DFT (r2SCAN) run on Zr3TaGa2N2 [P3m1], (10-12) surface finished: surface energy = 1.72 J/m2
r2SCAN+rVV10 run on Tl2MnSnTe4 [I-42m] finished: density = 7.07 g/cm³, energy above competing phases = -9 meV/atom, cohesive energy = 3.09 eV/atom
hybrid DFT (HSE06) run on Li2RuO3 [C2/m] finished: largest atomic moment = 1.23 μB, magnetisation = 0.43 T
hybrid DFT (HSE06) run on Na2Ti2O5 [C2/m] finished: calculated least direct gap = 4.89 eV
r2SCAN+U run on Co2As2O5 [C2/c] finished: bulk modulus = 40 GPa
DFT (r2SCAN) run on Fe3CoGa [R-3m] finished: formation energy = -0.14 eV/atom
DFT (r2SCAN) run on LaAlSi2(10-12) surface [P-3m1] finished: surface energy = 0.78 J/m2
DFT (r2SCAN) run on Ni4Zn [I4/m] finished: lowest optical vibration at Γ = 185 cm⁻¹, highest vibration at Γ, without the longitudinal shift = 268 cm⁻¹
r2SCAN+U run on TiV2O6 [Cm] finished: volume = 10.9 Å³/atom
r2SCAN+rVV10 run on Tb3ThC2 [R-3m] (remark: 4f moments left out) finished: net magnetic moment = 0.19 μB/atom
r2SCAN+DMFT at 600 K with a fixed double counting run on Ti3SnO [Cmcm] finished: magnetic ions' share of the states at the poorer edge of the gap by DMFT, taken as 0 if there is no gap or a wide band sets it = 0.00 %
DFT (r2SCAN) run on CaCu2Zn9(0 0 1) surface [I41/amd] finished: surface energy = 1.26 J/m2
DFT (r2SCAN) run on Ga2GeO5 [Pnnm] finished: calculated band gap = 3.29 eV
DFT (r2SCAN) run on NaAgF2 [R-3m] finished: net magnetic moment = 0.00 μB/atom
DFT (r2SCAN) run on Y3IrO6(21-31) surface [R-3] finished: surface energy = 1.31 J/m2
r2SCAN+DMFT at 600 K with a fixed double counting run on PrCoSi [P4/nmm], double counting: fixed, bands: r2scan, kelvin: 600 (remark: 4f levels left out) finished: magnetic ions' share of the states at the poorer edge of the gap by DMFT, taken as 0 if there is no gap or a wide band sets it = 0.00 %